Sr2OF2 (Cmmm) by r²SCAN -> enthalpy of formation -3.5 eV/atom
TiWO5 (Pmc21, #26) by LDA (remark: doubtful: it includes the strain energy of another functional's geometry) -> enthalpy of formation -2.6 eV/atom
HfGeSi2O8 (Imm2, #44), +2% equibiaxial strain in (001) by PBEsol -> computed minimum vertical band gap 2.575 eV
ordered Na0.4Li0.6F (I4/mmm, #139), +3% (001) biaxial strain, out-of-plane dimension fixed by PW91 -> average electron effective mass 0.77 mₑ
In2GeS (R3m, #160) by SevenNet-0 (machine-learned potential) -> B0 37 GPa
ordered Ge0.25Si0.75 (P3m1, #156), -1.2% equibiaxial strain in (0001) by GW (G0W0 from PBE) -> computed minimum vertical band gap 1.439 eV
NaNbO3 (Amm2, #38) by GW (G0W0 from PBE) -> computed Eg 3.5 eV [measured: NaNbO3 (orthorhombic perovskite, Pbcm): band gap 3.45 eV]
In5Ga3N8 (Cmm2) by PBEsol -> V/N 14 Å3/atom
MnFe2NiB2 (Fmm2), +5.4% shear strain between [100] and [010] by LDA -> DOS within ~0.2 eV of EF 0.596 states/eV per atom, spin polarization around the Fermi energy 6.56 %, largest on-site spin moment 2.275 Bohr magnetons
Bi2Se3, sheet, ε_biax = +1% in plane by PBE -> IP 6.0 eV
CoNi3Si8 (Pmmm, #47) by r2SCAN+rVV10 (remark: doubtful: it includes the strain energy of another functional's geometry) -> enthalpy of formation -0.4 eV/atom
WMoO5 (Amm2, #38), +3.6% equibiaxial strain in (001) by LDA -> V/N 14 Å3/atom